Simulation summary

Zn at the Σ13 (510)[001] symmetric tilt grain boundary in fcc Cu (substituting on the most compressed Cu site, one solute atom per 0.98 nm²) was studied in r2SCAN (remark: this method missed its lab check), where its segregation energy ΔE_seg from a bulk Cu substitutional site (negative if bound) equals 0.06 eV.